Calculations on AuNpN [P4/nmm] with r2SCAN yield an Au local moment of -0.04 μB, a Np local moment of 2.63 μB and a N local moment of -0.21 μB. With r2SCAN+U, we obtain for triclinic CoO$_{14}$S$_{2}$Te$_{2}$Y$_{2}$ [P-1, #2] a Co local moment of 2.61 μB. With r2SCAN, we obtain for tetragonal Mn$_{4}$RuTi$_{5}$ [P4/mmm, #123] a Ru local moment of 0.16 μB. Calculations on LiNpMo2O8 [C2] with r2SCAN+U yield a Np local moment of 3.44 μB. With r2SCAN+U, we obtain for Sr2CoReO6 [P21/c] a Co local moment of 2.58 μB and a Re local moment of -0.40 μB. With r2SCAN, we obtain for tetragonal GeLa$_{5}$Si$_{2}$ [I4/mcm, #140] a Ge local moment of -0.05 μB. Calculations on tetragonal Ba$_{2}$MoO$_{6}$Sc [P4$_{2}$/mnm, #136] with r2SCAN+U yield a Mo local moment of 0.53 μB. Calculations on Rb3Ac2UTe6 [C2/m] with r2SCAN+rVV10 yield a U local moment of 2.85 μB. Calculations on monoclinic Co$_{4}$NiPt$_{2}$Rh$_{2}$ [C2/m, #12] with r2SCAN yield a Ni local moment of 0.89 μB, a Rh local moment of 0.90 μB and a Pt local moment of 0.39 μB. With r2SCAN, we obtain for monoclinic EuF$_{7}$Pb [P2$_{1}$, #4] a Eu local moment of 5.86 μB. With r2SCAN+rVV10, we obtain for monoclinic Br$_{2}$Cl$_{4}$GdRb$_{3}$ [C2, #5] a Gd local moment of 6.95 μB. With r2SCAN+rVV10, we obtain for triclinic F$_{8}$H$_{2}$KNp [P-1, #2] a Np local moment of 1.75 μB. With r2SCAN+U, we obtain for tetragonal F$_{6}$Fr$_{2}$NiRb [I4/mmm, #139] a Ni local moment of 0.91 μB. Calculations on Na2BiPuSe4 [P2/m] with r2SCAN+rVV10 yield a Pu local moment of 4.82 μB. With r2SCAN, we obtain for tetragonal Au$_{4}$MnPd$_{4}$ [I4/mmm, #139] a Mn local moment of 4.30 μB, a Pd local moment of 0.08 μB and an Au local moment of 0.03 μB. With r2SCAN, we obtain for tetragonal Al$_{4}$MnNi$_{15}$ [P4/mmm, #123] a Mn local moment of 3.55 μB. Calculations on tetragonal Ce$_{2}$Ge$_{2}$OSr$_{2}$ [I4/mmm, #139] with r2SCAN yield a Ce local moment of 0.89 μB and a Ge local moment of -0.03 μB. Calculations on monoclinic CoO$_{6}$PoZn$_{2}$ [C2/c, #15] with r2SCAN+U yield a Co local moment of 2.62 μB. With r2SCAN, we obtain for orthorhombic BiNSbSc$_{4}$ [Cmcm, #63] a N local moment of -0.03 μB. With r2SCAN, we obtain for monoclinic Fe$_{2}$Pt$_{5}$ [C2/c, #15] a Fe local moment of 3.44 μB. With r2SCAN+rVV10, we obtain for tetragonal Cl$_{6}$CuEuK$_{2}$ [I4/mmm, #139] a Eu local moment of 6.45 μB and a Cu local moment of -0.37 μB. Calculations on rhombohedral B$_{2}$O$_{6}$RhSr [R-3, #148] with r2SCAN yield a Rh local moment of 0.51 μB and an O local moment of 0.04 μB. With r2SCAN, we obtain for Rb3LiPu2O6 [C2/m] a Pu local moment of 3.60 μB. With r2SCAN+rVV10, we obtain for monoclinic Cs$_{3}$NaTe$_{6}$U$_{2}$ [C2/m, #12] a U local moment of 2.24 μB.